Simulation summary

SiS2 (silicon(IV) sulfide) [P2_1/c] was studied in hybrid DFT (HSE06), where its calculated least direct gap equals 4.29 eV.

Within hybrid DFT (HSE06), Ca3MgB8O16 [P2_1] is found to have a calculated least direct gap of 8.44 eV.

Sr4Sn2Se9 [Pbam] was studied in hybrid DFT (HSE06), where its calculated least direct gap equals 1.58 eV and its calculated band gap with spin-orbit coupling equals 1.54 eV.

Dy3O4F [R-3m] was studied in hybrid DFT (HSE06) (remark: 4f levels left out), where its calculated least direct gap equals 6.24 eV.

Fe3Al4Si [P4/mmm] was studied in DFT (r2SCAN), where its calculated least direct gap equals 0.21 eV.

RhSbSe [Pca2_1] was studied in DFT (r2SCAN), where its calculated least direct gap equals 1.11 eV.

RaTcO3 [Pm-3m] was studied in hybrid DFT (HSE06), where its calculated least direct gap equals 2.64 eV.

MgCdZn2Si3As6S [P1] was studied in r2SCANh, where its calculated least direct gap equals 2.35 eV and its density equals 4.42 g/cm³.

TaOBr2 [C2/m] was studied in hybrid DFT (HSE06), where its calculated least direct gap equals 2.08 eV.

Within DFT (r2SCAN), Be2NiO3 [P-4m2] is found to have a calculated least direct gap of 0.21 eV.

MnGeN2 [I-42d] was studied in hybrid DFT (HSE06), where its calculated least direct gap equals 3.15 eV.

Within DFT (r2SCAN), PON (phosphoryl nitride) [I4_1/a] is found to have a calculated least direct gap of 6.12 eV.

Within DFT (r2SCAN), Cu2MgTe2 [P-3m1] is found to have a calculated least direct gap of 1.28 eV.

(SF3)(BF4) (trifluorosulfonium tetrafluoroborate) [R3] was studied in hybrid DFT (HSE06), where its calculated least direct gap equals 7.58 eV.

Within hybrid DFT (HSE06), Hf2TiO6 [Pbcn] is found to have a calculated least direct gap of 5.15 eV.

Rb3MoN3 [C2/m] was studied in hybrid DFT (HSE06), where its calculated least direct gap equals 2.44 eV and its density equals 4.14 g/cm³.

Within r2SCANh, KHI2 [R-3m] is found to have a calculated least direct gap of 4.95 eV, a calculated band gap with spin-orbit coupling of 4.76 eV, a density of 2.66 g/cm³ and an energy above competing phases of 45 meV/atom.

SrGe2As2 [P4_2mc] was studied in hybrid DFT (HSE06), where its calculated least direct gap equals 0.77 eV.

Cd3Be11Te14 [P-4m2] was studied in hybrid DFT (HSE06), where its calculated least direct gap equals 2.33 eV.

Sr2Zr7O16 [P-31m] was studied in DFT (r2SCAN), where its calculated least direct gap equals 4.33 eV.

Within hybrid DFT (HSE06), K3V5O14 (potassium pentavanadate) [P31m] is found to have a calculated least direct gap of 3.61 eV.

Within hybrid DFT (HSE06), K3Bi2InS6 [C2/m] is found to have a calculated least direct gap of 2.53 eV.

Within hybrid DFT (HSE06), ordered Mg0.5Cd0.5S [P3m1] is found to have a calculated least direct gap of 2.58 eV.

Within hybrid DFT (HSE06), Li2CuVSe2S2 [Cmm2] is found to have a calculated least direct gap of 2.16 eV.

Within hybrid DFT (HSE06), chalcopyrite copper iron diselenide is found to have a calculated least direct gap of 1.52 eV.

Within HSEsol, AgSi2P3 [Cmc2_1] is found to have a calculated least direct gap of 1.79 eV, a calculated band gap with spin-orbit coupling of 1.71 eV, a density of 3.74 g/cm³ and an energy above competing phases of 1 meV/atom.

Within hybrid DFT (HSE06), ZnGa2SnN4 [I-4] is found to have a calculated least direct gap of 1.95 eV.

K2AgAlAs2 [Ibam] was studied in hybrid DFT (HSE06), where its calculated least direct gap equals 1.38 eV, its density equals 3.94 g/cm³ and its energy above competing phases equals 1 meV/atom.

RhIrSe3 [R-3] was studied in hybrid DFT (HSE06), where its calculated least direct gap equals 1.04 eV.

Within hybrid DFT (HSE06), GaSiPN4 [I2_12_12_1] is found to have a calculated least direct gap of 5.01 eV.

Within hybrid DFT (HSE06), CdInGaSnO6 [R3] is found to have a calculated least direct gap of 2.91 eV, a density of 7.28 g/cm³ and an energy above competing phases of 68 meV/atom.

Within hybrid DFT (HSE06), TlTbSe2 [R-3m] (remark: 4f levels left out) is found to have a calculated least direct gap of 2.52 eV and a calculated band gap with spin-orbit coupling of 1.68 eV.